{"compound": "the gas-phase reaction AsH2(NHMe) → AsH3 + HN=CH2", "method": "PBE0-D3(BJ)", "remark": "not checked against measurements", "ΔH‡ (298 K), one step [kJ/mol]": 258.7, "entropy of activation at 298 K and 1 bar (one step) [J/(mol K)]": -6}
{"compound": "the reaction CH3NCH* → CH2NCH* + H* on Si-terminated TaSi2(10-12)", "method": "rev-vdW-DF2", "remark": "not checked against measurements; the surface itself rearranges", "ΔE_rxn (species adsorbed separately) [eV]": -0.03}